Task: estimate the r2SCAN result for Bi2 O4 Pt1 (space group P4/ncc).
Answer: atomic volume 16.1 A^3/atom